Calculated properties

Compound	Space group	System	Theory	Remark	Result
Sc$_{3}$PTe(010)	P2$_{1}$/m	7.8 Å film	DFT (r2SCAN)	-	density of states within about 0.2 eV of the Fermi level 0.965 states/eV per atom
ordered Mg$_{0.5}$Cd$_{0.5}$S(100)	Pna2$_{1}$	3.5 Å film	DFT (PBEsol)	-	ionization energy 6.09 eV
KNaPH	P3m1	(11-20) surface, 12.4 Å film	hybrid DFT (HSE06)	-	surface energy 0.36 J/m2
TiRh$_{5}$As	P4/mmm	iridium replacing rhodium (IrRh) (11-fold site), 1 in 20	rev-vdW-DF2	-	density of states within about 0.4 eV of the Fermi level 0.812 states/eV per atom
TiMo$_{3}$(110)	Fm$\bar{3}$m	6.6 Å film	DFT (r2SCAN)	-	work function 4.63 eV
Ca$_{2}$Pb(100)	Pnma	11.0 Å film	hybrid DFT (HSE06)	-	ionization energy 2.91 eV
Sr$_{2}$CoPtO$_{6}$	I4/m	-	hybrid DFT (HSE06)	doubtful	computed band gap 0.40 eV
TlCdSbBr$_{6}$	P312	neutral bromine vacancy (VBr), 27-atom cell, from the pure elements	hybrid DFT (HSE06)	doubtful: it includes the strain energy of another functional's geometry	formation energy 2.10 eV
ordered Sn$_{0.25}$Si$_{0.75}$	P3m1	germanium replacing tin (GeSn) (site 2 of 2), 1 in 8	DFT (r2SCAN)	-	lattice constant a 4.009 Å; lattice constant c 13.31 Å; mean distance from the doped site to its 4 nearest neighbours 2.404 Å; change in volume per atom -1.568 %
BrCl	Cmcm	neutral chlorine vacancy (VCl), 32-atom cell	r2SCAN+D3(BJ)	-	net spin moment of the cell 0.999 μB; largest spin moment on one atom 0.135 μB
TiTa4Nb5	P4/mmm	-	MGGAC	-	density of states within about 0.2 eV of the Fermi level 1.521 states/eV per atom
TaW$_{3}$S$_{3}$Se$_{5}$	P1	rhenium replacing tungsten (ReW) (next to 1 S and 5 Se), 1 in 6	HSE06+D3(BJ)	doubtful: it includes the strain energy of another functional's geometry	substitution energy 0.61 eV
FeBi$_{2}$HfO$_{6}$(010)	P2$_{1}$/c	12.0 Å film	DFT (PBEsol)	-	largest spin moment on one atom 3.380 μB
U3Fe2PtGa3	P-6	-	PET-OMat-S (machine-learned potential)	-	formation energy -0.36 eV/atom
Pt$_{5}$NiAs	Pmmm	antimony replacing arsenic (SbAs), 1 in 4	DFT (PBEsol)	-	substitution energy 0.09 eV
Ni$_{6}$GeTe$_{2}$(100)	I4mm	3.7 Å film	optPBE-vdW	doubtful: it includes the strain energy of another functional's geometry	surface energy 1.15 J/m2
half-Heusler YbNiSb	-	neutral ytterbium vacancy (VYb), 24-atom cell	DFT (PBEsol)	doubtful	density of states within about 0.4 eV of the Fermi level 4.342 states/eV per atom; net spin moment of the cell 2.162 μB
alpha-ThCl$_{4}$(110)	-	9.1 Å film	r2SCAN+SOC	-	ionization energy 8.63 eV
SrCo3Ge2	P6/mmm	Ir substituting for Co, 1 in 18	hybrid DFT (HSE06)	-	density of states within about 0.4 eV of the Fermi level 0.321 states/eV per atom
CoAl$_{2}$TeO$_{8}$	Cmmm	-	DFT (r2SCAN)	-	largest spin moment on one atom 0.655 μB
Cs$_{2}$Al$_{2}$As$_{2}$O$_{9}$	P$\bar{1}$	tin replacing arsenic (SnAs), 1 in 8	r2SCAN+D3(BJ)-ATM	-	net spin moment of the cell 1 μB; largest spin moment on one atom 0.837 μB
NbF$_{4}$	I4/mmm	nanosheet, 3 layers	r2SCAN+D3(BJ)	-	mean distance to the nearest neighbour 1.936 Å; height between the outermost atoms 11.62 Å; mean spacing of the layers 3.959 Å
Ge$_{2}$BiSbSe$_{5}$	Cm	neutral antisite bismuth on the germanium sublattice (BiGe) (site 1 of 2), 36-atom cell, from the pure elements	hybrid DFT (HSE06)	doubtful: it includes the strain energy of another functional's geometry	formation energy 0.06 eV
HfAu$_{5}$Zn$_{4}$(110)	P4/mmm	6.6 Å film	DFT (PBEsol)	-	work function 4.62 eV
H$_{4}$CuBO$_{4}$Cl	P4/n	-	DFT (r2SCAN)	-	largest spin moment on one atom 0.749 μB
Ti2Pd3	Cmcm	(010) surface, 9.4 Å film	DFT (PBEsol)	-	computed band gap 0.00 eV
TiPtCuAl	F$\bar{4}$3m	neutral antisite titanium on the platinum sublattice (TiPt), 32-atom cell	r2SCAN+SOC	-	density of states within about 0.4 eV of the Fermi level 0.615 states/eV per atom
WB4	P63/mmc	-	TPSS	-	density of states within about 0.4 eV of the Fermi level 0.105 states/eV per atom
PdZn$_{5}$	P$\bar{6}$2m	-	PET-OMAD-S (machine-learned potential)	without LO-TO splitting	highest zone-center phonon frequency 223 cm-1
Y$_{5}$PdTe$_{4}$	I4/m	-	r2SCAN+SOC	-	computed band gap 0.00 eV
CdSn3Se4	R-3m	(10-10) surface, 4.8 Å film	HISS	doubtful: the cells may differ in a second way, such as a distortion that only some of them made, so their differences needn't come from the stated change	computed smallest direct gap 0.893 eV
MoPtNi$_{2}$(100)	I4/mmm	5.6 Å film	DFT-LDA	doubtful: it includes the strain energy of another functional's geometry	surface energy 3.18 J/m2